First-principles data

HSE06 on r²SCAN geometries predicts that an In atom (bonded to 5 O; 3.67 Å from the defect) at interstitial H (charge +1; as a hydroxyl; nearest metals Zn at 2.4 Å, Zn at 2.5 Å, In at 2.6 Å, In at 2.8 Å and Ga at 3.3 Å) in amorphous InGaZnO₄ cooled from the melt at 3 K/ps (remark: such values missed their lab check, which had only other elements; a learned potential made the glass) has a nuclear quadrupole interaction constant C_Q(¹¹⁵In) of 228 MHz.